Calculations on Ge5S18 (P2) with r²SCAN+rVV10 yield a static dielectric constant of 6.2.
With Boltzmann equation in PET-MAD, on a structure that the potential relaxed and DFT didn't, we obtain for GaY3O6 (R-3) (temperature: 300) a mean lattice thermal conductivity at 300 K by the Boltzmann equation in a learned potential of 8.56 W/(m K), a lattice thermal conductivity in its best direction at 300 K by the Boltzmann equation in a learned potential of 8.85 W/(m K), a lattice thermal conductivity in its worst direction at 300 K by the Boltzmann equation in a learned potential of 7.96 W/(m K), a ratio of the best direction's lattice thermal conductivity to the worst's at 300 K by the Boltzmann equation in a learned potential of 1.11, a mean lattice thermal conductivity with one isotope of each element at 300 K by the Boltzmann equation in a learned potential of 8.57 W/(m K) and a mean width of the phonons, as a share of their frequency, at 300 K by the Boltzmann equation in a learned potential of 2.00 %.
With DFT-r2SCAN, we obtain for the ordered Ge0.75Si0.25O2(001) surface (Immm) a surface energy of 1.16 J/m².
Calculations on Ba4Al6O13 (C2) with DFT-r2SCAN yield a magnetic moment of 0.00 μB per atom.
Calculations on Cu2S (Cmcm) with DFT-HSE06 yield a calculated band gap of 0.91 eV. As measured, Cu2S (chalcocite, P21/c) has a band gap of 1.2 eV (direct).
Calculations on the ordered In0.2Al0.8As(120) surface (I-4) with r²SCAN+rVV10 yield an ionization energy of 5.55 eV.
With DFT-r2SCAN, we obtain for PbPt4Rh3O8 (R-3m) a shear modulus of 51 GPa and a Young's modulus of 139 GPa.
With DFT-r2SCAN, we obtain for V3N (P2_1) a formation energy of -0.80 eV per atom.
With r²SCAN+rVV10, we obtain for SnTiGe2Se6 (R3) a calculated excess of a free layer's least direct gap over its band gap of 0.13 eV, a depth of a free layer's highest filled level below the vacuum's of 5.41 eV, a step in the vacuum level across a free layer of 0.00 eV, a calculated excess of a free layer's band gap over the crystal's of 0.10 eV and a net moment of a free layer of 0 μB per nm².
Calculations on Ti3Mg2Bi4PbO15 (R3c) with r²SCAN with the gap of HSE06, with independent particles yield a highest principal refractive index at 450 nm of 2.58.
With DFT-r2SCAN, we obtain for HgMg5Si (P4/mmm) a density of 4.01 g/cm³, an energy above competing phases of 72 meV/atom, a cohesive energy of 2.07 eV/atom and a states at Fermi level of 0.26 per eV per atom.
Calculations on YPS (Pnma) with strained cells' levels (r²SCAN, without spin-orbit coupling) yield a holes' deformation potential of 3.4 eV.
Calculations on WKN2 (P4/nmm) with DFT-r2SCAN yield a contrast of the reflectance between polarisations at 633 nm of 3 points.
With DFT-r2SCAN, we obtain for AlTiZr4Si2N (C2/m) a volume of 16.7 Å³ per atom.
Calculations on AgTe (Pbca) with r²SCAN+rVV10 yield a shear modulus of 13 GPa and a Young's modulus of 36 GPa.
Calculations on ThGd2CaAs4 (R-3m) (temperature: 300) with r²SCAN+rVV10 (remark: without scattering by spins) yield a lattice thermal conductivity in its best direction at 300 K by the Boltzmann equation in r2SCAN of 8.26 W/(m K), a mean lattice thermal conductivity with one isotope of each element at 300 K by the Boltzmann equation in r2SCAN of 7.01 W/(m K), a lattice thermal conductivity along a at 300 K by the Boltzmann equation in r2SCAN of 8.26 W/(m K), a lattice thermal conductivity along b at 300 K by the Boltzmann equation in r2SCAN of 8.26 W/(m K) and a lattice thermal conductivity along c at 300 K by the Boltzmann equation in r2SCAN of 4.28 W/(m K).
Calculations on Sc2S3 (C2/m) (temperature: 300) with DFT-r2SCAN yield a lattice thermal conductivity in its best direction at 300 K by the Boltzmann equation in r2SCAN of 8.16 W/(m K), a mean lattice thermal conductivity with one isotope of each element at 300 K by the Boltzmann equation in r2SCAN of 5.13 W/(m K), a share of the heat-carrying phonons' scattering that is by four-phonon collisions at 300 K by the Boltzmann equation in r2SCAN of 5.9 %, a free path beyond which half of the heat is carried at 300 K by the Boltzmann equation in r2SCAN of 35.8 nm, a lattice thermal conductivity along a at 300 K by the Boltzmann equation in r2SCAN of 3.62 W/(m K) and a lattice thermal conductivity along b at 300 K by the Boltzmann equation in r2SCAN of 8.16 W/(m K).
With DFT-r2SCAN, we obtain for AlGaO3 (R3c) a density-of-states mass of the electrons of 0.36 mₑ, a density-of-states mass of the holes of 6.98 mₑ, an electrons' least distance to the next band, among the states near their edge of 3.05 eV, an electron mass in the lightest direction of 0.35 mₑ, an electron mass in the heaviest direction of 0.38 mₑ and a distance from the electrons' edge to the other spin's of 0.00 eV.
With DFT-HSE06, we obtain for AgCu3P8 (Pc) a lattice thermal conductivity along a at 300 K by the Boltzmann equation in HSE06 of 0.47 W/(m K), a lattice thermal conductivity along b at 300 K by the Boltzmann equation in HSE06 of 0.55 W/(m K), a lattice thermal conductivity along c at 300 K by the Boltzmann equation in HSE06 of 0.93 W/(m K), a free path beyond which half of the heat is carried at 300 K by the Boltzmann equation in HSE06 of 2.5 nm, a mean lattice thermal conductivity with one isotope of each element at 300 K by the Boltzmann equation in HSE06 of 0.60 W/(m K) and a share of the heat-carrying phonons' scattering that is by four-phonon collisions at 300 K by the Boltzmann equation in HSE06 of 17.0 %.
Calculations on GaCoIr2 (Fm-3m) with r²SCAN, with independent particles yield a film's extinction coefficient k at 193 nm of 1.66, a film's refractive index n at 193 nm of 1.96 and a thickness for an optical density of 3 at 193 nm of 64 nm.
Calculations on ordered Sn2SiSe1.5S2.5 (P1) with r²SCAN+rVV10 yield a shear modulus of 12 GPa and a Young's modulus of 30 GPa.
With r²SCAN+rVV10, we obtain for Hg3As2S6 (P-3) a density of 5.57 g/cm³, an energy above competing phases of 82 meV/atom and a cohesive energy of 2.57 eV/atom.
With DFT-r2SCAN, we obtain for the ordered TcGa0.5Al0.5Ge(001) surface (P4mm) (remark: may be polar) a surface energy of 1.54 J/m².
Calculations on Ca2NaC6S2 (P2_1/m) with DFT-r2SCAN yield a resistivity at 300 K of a square wire 8 nm wide in r2SCAN, with any correction for spin-orbit coupling of 18.4 μΩ cm, a Drude lifetime of the electrons at 300 K in r2SCAN, with any correction for spin-orbit coupling of 46.1 fs, a phonon-limited resistivity at 77 K by Ziman's formula of 0.57 μΩ cm, a plasma energy in r2SCAN, with any correction for spin-orbit coupling of 3.45 eV, a rise of the phonon-limited resistivity with temperature at 300 K in r2SCAN, with any correction for spin-orbit coupling of 0.731 % per K and a ratio of the highest to the lowest resistivity by direction in r2SCAN, with any correction for spin-orbit coupling of 133.94.